{"compound": "Sc4Os3In", "space_group": "Cmmm", "system": "(110) surface", "method": "DFT (r2SCAN)", "surface energy γ [J m⁻²]": 1.79}
{"compound": "orthorhombic Tb2BaS4", "space_group": "Pnma, #62", "system": "(100)-oriented surface", "method": "DFT (r2SCAN)", "surface energy γ [J m⁻²]": 0.65}
{"compound": "hexagonal PdLaSb", "space_group": "P63mc, #186", "system": "(10-13)-oriented surface", "method": "DFT (r2SCAN)", "surface energy γ [J m⁻²]": 0.98}
{"compound": "Li13GaNb14O28", "space_group": "P-3", "system": "(10-11) surface", "method": "DFT (r2SCAN)", "remark": "perhaps lowered by a distortion", "surface energy γ [J m⁻²]": 1.69}
{"compound": "cubic Sn3PbTe4", "space_group": "Pm-3m, #221", "system": "(210)-oriented surface", "method": "r2SCAN+rVV10", "surface energy γ [J m⁻²]": 0.40}
{"compound": "monoclinic Al2SiO5", "space_group": "C2/c, #15", "system": "(10-1)-oriented surface", "method": "DFT (r2SCAN)", "surface energy γ [J m⁻²]": 1.55}
{"compound": "orthorhombic NaTaO3", "space_group": "Pnma", "system": "(001) surface", "method": "DFT (r2SCAN)", "surface energy γ [J m⁻²]": 1.32}
{"compound": "TbS2", "space_group": "P21/c", "system": "(201) surface", "method": "DFT (r2SCAN)", "surface energy γ [J m⁻²]": 0.75}
{"compound": "LaCu2Al10", "space_group": "Fmmm", "system": "(111) surface", "method": "DFT (r2SCAN)", "surface energy γ [J m⁻²]": 1.00}
{"compound": "orthorhombic Ga5Fe2N7", "space_group": "Imm2, #44", "system": "(101)-oriented surface", "method": "DFT (r2SCAN)", "remark": "may be polar", "surface energy γ [J m⁻²]": 2.21}
{"compound": "triclinic Cs5Ge3", "space_group": "P1, #1", "system": "(001)-oriented surface", "method": "DFT (r2SCAN)", "remark": "perhaps lowered by a distortion", "surface energy γ [J m⁻²]": 0.09}
{"compound": "K3BiO", "space_group": "C2/m", "system": "(001) surface", "method": "r2SCAN+rVV10", "surface energy γ [J m⁻²]": 0.19}